Computed values

We ran MACE-MPA-0 (machine-learned potential) on a (110)-oriented TiMnRhCo surface (space group F4̄3m, cubic) (film thickness 8.4 Å) and found that its γ_surf is 1.92 J/m².

When a (101̄1)-oriented ilmenite-type ZnSnO₃ surface (space group R3̄, rhombohedral) (film thickness 4.4 Å) is calculated with DFT-r2SCAN, the electron affinity (EA) is 4.95 eV.